Pt2IrV3 (Imma) was studied in r²SCAN, where its field gradient Vzz (Ir) equals -1.40 ×10²¹ V/m², its field gradient's asymmetry (Ir) equals 0.57, its quadrupole coupling size (Ir) equals 27.5 MHz and its highest NQR line (Ir) equals 14.5 MHz.
Sn3IrRh2La3 (P-62m) was studied in r²SCAN, where its field gradient Vzz (Ir) equals -1.30 ×10²¹ V/m², its field gradient's asymmetry (Ir) equals 0.00, its quadrupole coupling size (Ir) equals 25.6 MHz and its highest NQR line (Ir) equals 12.8 MHz.
La2CuAu (Amm2) was studied in r²SCAN, where its field gradient Vzz (Au) equals 24.7 ×10²¹ V/m² and its field gradient's asymmetry (Au) equals 0.00.
Pt4Co5 (I4/mmm) was studied in r²SCAN, where its field gradient Vzz (Pt) equals -7.29 ×10²¹ V/m² and its field gradient's asymmetry (Pt) equals 0.23.
Ga2Ir2YLa (P-3m1) was studied in r²SCAN, where its field gradient Vzz (Ir) equals 33.8 ×10²¹ V/m², its field gradient's asymmetry (Ir) equals 0.00, its quadrupole coupling size (Ir) equals 668 MHz and its highest NQR line (Ir) equals 334 MHz.
Within r²SCAN, Zn7Au2Zr3 (R-3m) is found to have a field gradient Vzz (Au) of -7.07 ×10²¹ V/m², a field gradient's asymmetry (Au) of 0.00, a quadrupole coupling size (Au) of 93.5 MHz and a highest NQR line (Au) of 46.7 MHz.
CaAuSi (Pnma) was studied in r²SCAN, where its field gradient Vzz (Au) equals 18.1 ×10²¹ V/m² and its field gradient's asymmetry (Au) equals 0.22.
Within r²SCAN, Au3Sc4Ge (R-3m) is found to have a field gradient Vzz (Ge) of 0.22 ×10²¹ V/m², a quadrupole coupling size (Ge) of 1.03 MHz and a highest NQR line (Ge) of 0.172 MHz.
CePt3Be2 (P6/mmm) was studied in r²SCAN, where its field gradient Vzz (Pt) equals -20.1 ×10²¹ V/m² and its field gradient's asymmetry (Pt) equals 0.54.
PtPd5Sc2 (Pbam) was studied in r²SCAN, where its field gradient Vzz (Pt) equals -15.0 ×10²¹ V/m² and its field gradient's asymmetry (Pt) equals 0.11.
Within r²SCAN, ZnAuSc (Immm) is found to have a field gradient Vzz (Au) of 41.6 ×10²¹ V/m² and a field gradient's asymmetry (Au) of 0.07.
ZnPt2Ca8 (Cm) was studied in r²SCAN, where its field gradient Vzz (Pt) equals -9.32 ×10²¹ V/m² and its field gradient's asymmetry (Pt) equals 0.15.
AuPt3Sr2Ge4 (P-4m2) was studied in r²SCAN, where its field gradient Vzz (Au) equals 7.58 ×10²¹ V/m² and its field gradient's asymmetry (Au) equals 0.00.
In2HgK2I6 (P-1) was studied in r2SCAN+rVV10, where its field gradient Vzz (Hg) equals -74.3 ×10²¹ V/m² and its field gradient's asymmetry (Hg) equals 0.38.
InAu2Mg4 (R-3m) was studied in r²SCAN, where its field gradient Vzz (Au) equals 1.48 ×10²¹ V/m², its field gradient's asymmetry (Au) equals 0.00, its quadrupole coupling size (Au) equals 19.6 MHz and its highest NQR line (Au) equals 9.78 MHz.
Within r²SCAN, Al2Au2Cu3 (C2/m) is found to have a field gradient Vzz (Au) of 11.4 ×10²¹ V/m², a field gradient's asymmetry (Au) of 0.73, a quadrupole coupling size (Au) of 151 MHz and a highest NQR line (Au) of 82.1 MHz.
Within r²SCAN, Ca4Au2N (I4/mmm) is found to have a field gradient Vzz (Au) of 7.68 ×10²¹ V/m², a field gradient's asymmetry (Au) of 0.00, a quadrupole coupling size (Au) of 102 MHz and a highest NQR line (Au) of 50.8 MHz.
Within r²SCAN, In5PtCa (P4/mmm) is found to have a field gradient Vzz (Pt) of 2.41 ×10²¹ V/m² and a field gradient's asymmetry (Pt) of 0.00.
Zn8AuAg4 (Pmm2) was studied in r²SCAN, where its field gradient Vzz (Au) equals -13.5 ×10²¹ V/m², its field gradient's asymmetry (Au) equals 0.33, its quadrupole coupling size (Au) equals 179 MHz and its highest NQR line (Au) equals 90.8 MHz.
PtIr2Ca8 (Cm) was studied in r²SCAN, where its field gradient Vzz (Ir) equals -11.3 ×10²¹ V/m², its field gradient's asymmetry (Ir) equals 0.18, its quadrupole coupling size (Ir) equals 224 MHz, its highest NQR line (Ir) equals 112 MHz, its field gradient Vzz (Pt) equals -8.58 ×10²¹ V/m² and its field gradient's asymmetry (Pt) equals 0.92.
Ir2NiLa2 (Immm) was studied in r²SCAN, where its field gradient Vzz (Ir) equals 33.8 ×10²¹ V/m², its field gradient's asymmetry (Ir) equals 0.80, its quadrupole coupling size (Ir) equals 668 MHz and its highest NQR line (Ir) equals 368 MHz.
Au2Ag3La2 (C2/m) was studied in r²SCAN, where its field gradient Vzz (Au) equals 21.7 ×10²¹ V/m² and its field gradient's asymmetry (Au) equals 0.23.
InIrTi (C2/m) was studied in r²SCAN, where its field gradient Vzz (Ir) equals -30.6 ×10²¹ V/m² and its field gradient's asymmetry (Ir) equals 0.18.
Within r²SCAN, AuSr2Ba (R-3m) is found to have a field gradient Vzz (Ba) of -3.57 ×10²¹ V/m², a quadrupole coupling size (Ba) of 20.4 MHz, a highest NQR line (Ba) of 10.2 MHz, a field gradient Vzz (Sr) of 0.61 ×10²¹ V/m² and a field gradient's asymmetry (Sr) of 0.00.